Calculated properties

WAl (P4/nmm) was studied in HSE06, where its density of states within about 0.2 eV of the Fermi energy equals 0.298 states/eV per atom and its mean Fermi speed equals 6.627 10⁵ m/s.